DFT results

We ran r²SCAN+SOC on TiSi2O6 [Pbca] and found that its spin-splitting energy ΔE (VB) is 0.00 meV, its spin-splitting coefficient α_VB is 0.00 eV Å, its spin splitting of the conduction band is 0.00 meV and its conduction band spin splitting parameter α_c is 0.00 eV Å. We ran r²SCAN+SOC on InVO4-I and found that its spin-splitting energy ΔE (VB) is 0.00 meV, its spin-splitting coefficient α_VB is 0.00 eV Å, its spin splitting of the conduction band is 0.00 meV and its conduction band spin splitting parameter α_c is 0.00 eV Å. When Rb3BiV2O8 [P-3m1, no. 164] is calculated with r²SCAN+SOC, the spin-splitting energy ΔE (VB) is 0.00 meV, the spin-splitting coefficient α_VB is 0.00 eV Å, the spin splitting of the conduction band is 0.00 meV and the conduction band spin splitting parameter α_c is 0.00 eV Å. We ran r²SCAN+SOC on C13H10Cl2O3S [P-1, no. 2] and found that its spin-splitting energy ΔE (VB) is 0.00 meV, its spin-splitting coefficient α_VB is 0.00 eV Å, its spin splitting of the conduction band is 0.00 meV and its conduction band spin splitting parameter α_c is 0.00 eV Å. We ran r²SCAN+SOC on LuSb2O4Cl [P4/mmm, no. 123] and found that its spin-splitting energy ΔE (VB) is 0.00 meV, its spin-splitting coefficient α_VB is 0.00 eV Å, its spin splitting of the conduction band is 0.00 meV and its conduction band spin splitting parameter α_c is 0.00 eV Å. We ran r²SCAN+SOC on C16H21BrO [P21, no. 4] and found that its spin-splitting energy ΔE (VB) is 0.00 meV and its spin splitting of the conduction band is 0.00 meV. When Rb2CdZnP2 [P-6m2, no. 187] is calculated with r²SCAN+SOC, the spin-splitting energy ΔE (VB) is 0.00 meV and the spin splitting of the conduction band is 0.00 meV. We ran r²SCAN+SOC on IrICl2 [P-1, no. 2] and found that its spin-splitting energy ΔE (VB) is 0.00 meV, its spin-splitting coefficient α_VB is 0.00 eV Å, its spin splitting of the conduction band is 0.00 meV and its conduction band spin splitting parameter α_c is 0.00 eV Å.